Calculated properties

HfN [Fm3̄m, cubic], unsupported nanowire of diameter 0.43 nm with its axis along [111], made, 10 atoms per unit cell, composition Hf₅N₅ / DFT (r2SCAN) / proportion of bulk bonds up to 2.7 Å long missing from the unrelaxed as-cut structure 53 % / proportion of under-coordinated atoms in the unrelaxed, as-cut geometry 100 %